Calculated properties

With PET-OMat-S (machine-learned potential), we obtain for an aluminum atom occupying a silicon lattice site (site 1 of 4) in orthorhombic Ge5Si4C [Imm2, no. 44] (site fraction 1/20) a substitution energy E_sub of -0.26 eV.
Calculations on the (11-20) surface of PtAu2 [P-3m1] (4.3 Å film) with vdW-DF2 (remark: doubtful: it includes the strain energy of another functional's geometry) yield a γ_surf of 1.06 J m⁻².
With DFT (r2SCAN), we obtain for a slab model of the (100) surface of V5TaC4 (with a thickness of about 12 Å, orientation given in the ordered crystal's own axes) a WF of 4.43 eV.
Calculations on a neutral germanium monovacancy in orthorhombic Ga2Co3Ge [Cmmm, no. 65] (24-atom cell, chemical potentials of the pure elements) with DFT (r2SCAN) (remark: doubtful: the cell isn't fully relaxed) yield a defect formation energy of 1.34 eV.